According to r²SCAN+rVV10, the etch step (*Ge)2(*GeBr)GeBr + Br(g) → Ge-Br-Ge, with the radical bridging the two atoms whose bond has parted (Br• breaking the Ge-Ge dimer bond) on Ge(100)-(2×1) slab fully Br-capped at the dimers, one Br per dimer atom (1.28 nm² cell) has a length of the newly formed Ge-Br bond in the product of 2.37 Å.